[r2SCAN+rVV10] LaYPd2 [P4/mmm], Ag substituting for Pd, 1 in 16: ΔE_sub = 1.14 eV
[DFT-PBEsol] monoclinic GaAlBAs3 [Pm]: volume per atom = 19.4 Å³ per atom
[HISS+SOC] monoclinic Hg5S3Se2 [C2], (1 0 0) slab, 4.7 Å film: calculated energy band gap = 3.28 eV
[N12-SX] tetragonal BaMgAsF [P4/nmm], (1 0 0) slab, 8.7 Å film: EA = 1.92 eV
[PET-MAD-S 1.6 (machine-learned potential)] CaPt3B [P-31m], neutral Pt vacancy, 30-atom cell, from the pure elements: ΔEf = 2.30 eV
[DFT (LDA)] monoclinic La2YSc [Cm], neutral Sc vacancy (VSc), 36-atom cell: N(E) within ~0.4 eV of EF = 1.420 states/eV per atom
[DFT (LDA)] orthorhombic Mo12Ir2PtAl [Pmm2], neutral H in an interstitial position (H_i), 32-atom cell, from the pure elements (remark: doubtful: it includes the strain energy of another functional's geometry): ΔEf = -0.19 eV
[DFT-r2SCAN] Lu2Te3 [Fddd], (001) surface, 12.6 Å film: EA = 3.78 eV